Computed values

NaSm3SiTe3S4 [P63] / HSE (remark: 4f levels left out) / theoretical least direct gap 2.06 eV
In2AsP [Cmmm] / HSE / theoretical least direct gap 1.05 eV
hexagonal Bi<sub>2</sub>S<sub>3</sub> [P6<sub>3</sub>mc] / HSE / theoretical least direct gap 1.30 eV; vs measured: Bi2S3 (Pnma): smallest direct gap = 1.7 eV (electrodeposited film)
Li2TaNbO4 [Pmma] / HSE / theoretical least direct gap 2.51 eV